Simulation summary

RhPtGe (space group F-43m) by LDA => density of states within about 0.4 eV of the Fermi level 0.356 states/eV per atom
Mo2AlN (space group P63/mmc), P substituting for N, 25% P by LDA => density of states within about 0.4 eV of the Fermi level 0.665 states/eV per atom
Pt4S2Se3Te3 (space group P1), neutral interstitial S (S_i), 24-atom cell by vdW-DF3-opt2 => density of states within about 0.4 eV of the Fermi level 0.305 states/eV per atom
PtAuAl4 (space group P4/mmm), Pb incorporated on the Al sublattice (Pb_Al), 1 in 16 by HSE => density of states within about 0.4 eV of the Fermi level 0.291 states/eV per atom
Ir4Al2InSn3 (space group Pm) by r²SCAN+rVV10 => density of states within about 0.4 eV of the Fermi level 0.293 states/eV per atom, energy of mixing from Ir4In3Sn3 and Ir4Al3Sn3 in the P2/m structure -2.823 meV/atom
Sc2RhGeSi (space group C2/m), neutral vacant Sc site (Va_Sc) (6-fold site), 30-atom cell by HSEsol => density of states within about 0.4 eV of the Fermi level 0.371 states/eV per atom
Sr2Au5Al5 (space group Pmmm), In incorporated on the Al sublattice (In_Al) (next to 3 Al and 5 Au), 1 in 10 by GGA-PBEsol => density of states within about 0.4 eV of the Fermi level 0.377 states/eV per atom
HfRu2FeC (space group P2/m), Nb incorporated on the Hf sublattice (Nb_Hf), 1 in 6 by GGA-PBEsol => density of states within about 0.4 eV of the Fermi level 0.483 states/eV per atom
Sr5InGa5 (space group P-6m2), neutral vacant Ga site (Va_Ga) (4-fold site), 33-atom cell by LDA => density of states within about 0.4 eV of the Fermi level 0.561 states/eV per atom
Ti3IrO(1 1 0) slab (space group Cmcm), 8.6 Å film by HSE12s => density of states within about 0.4 eV of the Fermi level 0.467 states/eV per atom
Zr2Ag3 (space group I4/mmm) by HSE12s => density of states within about 0.4 eV of the Fermi level 0.415 states/eV per atom
Pd5In (space group R32) by HISS => density of states within about 0.4 eV of the Fermi level 0.448 states/eV per atom
Sc5BiSe4 (space group Immm), neutral vacant Sc site (Va_Sc) (site 3 of 3), 30-atom cell by GGA-PBEsol => density of states within about 0.4 eV of the Fermi level 0.518 states/eV per atom
TaPd9Ga2 (space group P4/mmm), neutral antisite Ga on the Ta sublattice (Ga_Ta), 48-atom cell by HSE => density of states within about 0.4 eV of the Fermi level 0.283 states/eV per atom
PdNiCuIn2 (space group P3m1) by LDA => density of states within about 0.4 eV of the Fermi level 0.472 states/eV per atom
NbW3 (space group P42/mmc), neutral vacant W site (Va_W) (12-fold site), 32-atom cell by BEEF-vdW => density of states within about 0.4 eV of the Fermi level 0.692 states/eV per atom